1. an extra In atom in amorphous CaMgSi2O6, charge +1, mean over cells: DD-PBE0 on r²SCAN geometries (remark: not checked against measurements; a learned potential made the glass; a lower path may be missing) diffusion barrier for 10 Å of travel starting at the global-minimum site 2.27 eV
2. interstitial Ag in a-C:H (36 at.% H), charge +1, mean over cells: HSE06 on r²SCAN geometries (remark: not checked against measurements; the glass is a bond-switching model) diffusion barrier for 10 Å of travel starting at the global-minimum site 1.35 eV